Computed values

Compound; Symmetry; System; Theory; Remark; Highest phonon wavenumber at q = 0 (without LO–TO splitting) [cm-1]
Rb2TeF6; #225; -; DFT (PBEsol); without LO-TO splitting; 513
Mg3As2; Pn-3m; +1.6% biaxial strain in the (001) plane; DFT-LDA; without LO-TO splitting; 368